Crystal & Symmetry & Functional & Single-axis rms displacement u_rms (Cu, 0 K) [Å] & Single-axis rms displacement u_rms (Zn, 0 K) [Å] & Single-axis rms displacement u_rms (Ge, 0 K) [Å] & Single-axis rms displacement u_rms (Te, 0 K) [Å] & Single-axis rms displacement u_rms (S, 0 K) [Å] \\
\hline
ZnCu2GeTeS3 & Cm, No. 8 & r²SCAN & 0.052 & 0.049 & 0.041 & 0.038 & 0.050 \\